Crystal	Symmetry	Case	Method	Remark	Result
Np2Pt2In(100) slab	#127	thickness t = 7.6 Å	DFT-r2SCAN	-	electron work function 3.18 eV
ordered ScSe0.25S0.75	#65	neutral Se vacancy, 32-atom cell, μ_i = μ_i(pure element)	DFT-HSE06	doubtful: it includes the strain energy of another functional's geometry	formation enthalpy 3.68 eV
MgCdSSe	P3m1	(11-20) surface, 6.3 Å film	DFT-HSE06	-	ionization potential 6.71 eV
Ba3PbO4	#99	-	PBEsol+D3	doubtful: it includes the strain energy of another functional's geometry	enthalpy of mixing ΔH_mix from the P4/nmm end members PbO and BaO -21.05 meV/atom